Simulation summary

optPBE-vdW predicts that AlB2N3 in P3m1, no. 156 (+0.5% [11-20] uniaxial strain) has a V/N of 7.6 Å³/atom.
r²SCAN gives BaCa3Si8 in R32, no. 155 a V/N of 22.5 Å³/atom.